First-principles data

Sn3SiGe4 [Cm], neutral V(Sn) defect (site 1 of 6), 48-atom cell, μi = μi(pure element) by HSE (remark: doubtful: it includes the strain energy of another functional's geometry) => formation energy 2.32 eV
Au5Pd4Sc(0 0 1) slab [P-1], film 18.2 angstroms in thickness by MACE-MPA-0 (machine-learned potential) => surface energy 1.12 J/m²
Al2Ga2PSb3(0 1 0) slab [Cm], film 6.3 angstroms in thickness by GGA-PBEsol => ionization potential 4.89 eV
Sn2RhCo3Sc2 [Fmmm] by GGA-PBEsol => formation energy -0.45 eV per atom
PdCs2H2 [I4/mmm] by r²SCAN => theoretical band gap 1.60 eV
AlIn3Cd2O8 [R-3m], Ge(In) defect, 1 out of 6 by HSE => theoretical widest gap near the Fermi level 2.215 eV, theoretical gap between filled and empty levels 0.000 eV
Cu2GeO3 [Cc] by r²SCAN => mean electron effective mass 0.70 electron masses
PtSnS2Se2 [C2/m], two-dimensional (2D) nanosheet, 2 layers thick by rev-vdW-DF2 => share of 589 nm light that the free film absorbs 15.01 %, share of 193 nm light that the free film absorbs 21.19 %
NiNbAs, (100) surface slab, approximately 9 Å thick, with P on the outermost As sites by DFT-LDA => theoretical band gap 0.00 eV
Au5Zn4Ge [P4/mmm] by HSE12s => density of states within about 0.2 eV of the Fermi level 0.204 states/eV per atom
Ga4YLaCa2Si4 [C2/m] by GGA-PBEsol => density of states within about 0.4 eV of the Fermi level 0.362 states/eV per atom
NiMo3B3 [Cmcm], C(B) defect (next to 2 B), 1 out of 18 by GGA-PBEsol => density of states within about 0.4 eV of the Fermi level 0.390 states/eV per atom
SnTaTi2 [P4_2/mmc], Zr(Ti) defect, 1 out of 16 by r²SCAN => density of states within about 0.4 eV of the Fermi level 1.310 states/eV per atom
CoTeI [C2/m], two-dimensional (2D) nanosheet, 2 layers thick by HSEsol => ionization potential 5.44 eV
Sn3Ge5Si4 [Pm], B(Si) defect (next to 3 Ge and 1 Si), doped with 25% boron by r²SCAN => lattice constant a 6.949 Å, lattice constant b 3.958 Å, lattice constant c 10.05 Å, mean distance from the doped site to its 4 nearest neighbours 2.197 Å, change in volume per atom -6.395 %
AlZn3Sr3 [P-1], neutral V(Zn) defect (next to 1 Al and 1 Zn), 28-atom supercell by r2SCAN+D4 => density of states within about 0.4 eV of the Fermi level 0.675 states/eV per atom
Sr2Rh4ZnSn3 [P-4m2], neutral Sn vacancy (4-fold site), 30-atom cell, from the pure elements by GGA-PBEsol => formation energy 2.60 eV
Pd7Fe [Fmmm], Ni(Pd) defect (next to 12 Pd), 1 out of 28 by r²SCAN => lattice constant a 5.498 Å, lattice constant b 5.502 Å, lattice constant c 15.40 Å, mean distance from the doped site to its 12 nearest neighbours 2.741 Å, change in volume per atom -0.679 %
SnRh4Sc5 [P4/mmm], neutral Rh(Sn) defect, 40-atom cell, μi = μi(pure element) by r²SCAN (remark: doubtful) => formation energy -0.29 eV
CdK2GeSe4(0 0 1) slab [I-42m], film 16.9 angstroms in thickness by r²SCAN => surface energy 0.75 J/m²
Ga2Se5 [I4/m] by r²SCAN => theoretical widest gap near the Fermi level 1.919 eV, theoretical gap between filled and empty levels 1.919 eV
Ga3In3As2Sb4 [Cm], neutral V(As) defect (next to 3 Ga and 1 In), 36-atom cell, μi = μi(pure element) by r²SCAN (remark: doubtful) => formation energy 2.72 eV
InMoO4(0 0 1) slab [P2_1/c], film 7.3 angstroms in thickness by r²SCAN => ionization potential 6.42 eV
Cu4Ag [P4/mmm] by MACE-MPA-0 (machine-learned potential) => formation energy 0.06 eV per atom